Simulation summary

Formula; Symmetry; Case; Method; Computed smallest direct gap [eV]
GeSc2S2Te2; Cm; at 4 GPa; HSE06; 0.843
orthorhombic Ba2HfO6Pb; No. 65; same cell size and shape as Sr2HfPbO6; GW (G₀W₀@PBE); 1.886
tetragonal Al2BiLaO6; No. 121; -; PBE; 2.575
Sb2STe2; R3m; +2.25% biaxial strain in the (0001) plane, other dimensions held; LDA; 0.473